| Crystal | Case | Theory | Remark | Log10 of the uptake rate on W(110) over that on SiO2 (150 °C) | Log10 of the uptake rate on W(110) over that on SiO2 (250 °C) |
|---|---|---|---|---|---|
| clean W(110) compared with amorphous SiO₂ with an OH density of 4.1 nm⁻² | initial uptake of tetraisopropoxohafnium after the inhibitor (dimethylamino)trimethylsilane (100 Pa; a full layer wherever it stays), gas-phase precursor at a pressure of 10 Pa | transition-state theory on r2SCAN+rVV10 (no better than guessing on published processes) | this method missed its lab check on sticking probabilities; first steps on ideal surfaces, not a film's selectivity; one patch of a glass that a learned potential made; the slab has a lower form; this approach missed its lab check on selectivity; uptake on SiO2 may be too high; uptake on W(110) may be too high | 0.5 | 0.4 |